First-principles data

[r2SCAN + spin-orbit coupling] BaPdSb2 (Cmcm), r2SCAN structure, axes a < c < b (remark: without dispersion, so weakly bound layers or chains may lie too far apart): ballistic-limit conductance per cross-sectional area, current crossing the (111) plane = 0.294 ×10¹⁵ S/m²
[HSE06 ΔSCF on r2SCAN+rVV10 geometries] α-cristobalite SiO₂(101) with 4.9 Q³ silanols/nm², C atom (in C2H6InO3; bonded to 3 H and In) of the adsorbed product of the step O-InMe2* + O3 → O-InMe(CH2-OOOH)* (earlier: InMe3 binds at O-H and loses Me as CH4), coverage 0.61 per nm² (remark: its lab check passed, but had no case like this; the product may have lower forms): C 1s binding energy (referenced to the vacuum level of the adsorbate-free surface, calibrated to one measured line) = 289.48 eV
[RPBE//r2SCAN+rVV10] Si(111) with one F on each top Si atom, etch step (*Si)SiF3 + F2(g) → *SiF + SiF4(g) (F2 breaking the last Si-Si back bond; once the site has reacted with 2 F2), 1.15 nm² cell (remark: not checked against measurements; an adsorbed atom starts beneath the surface): adsorption energy before reaction (negative if bound) = 0.10 eV, best-site net reaction energy including product desorption, relative to the separated reactants = -8.19 eV
[rev-vdW-DF2] surface reaction C₂H₂* → CHC* + H* on the Al-terminated γ-TiAl(110) surface (remark: this method missed its lab check): ETS − EIS, with the adsorbed reactant as initial state = 0.51 eV, TS energy vs. gas-phase reactant = -2.15 eV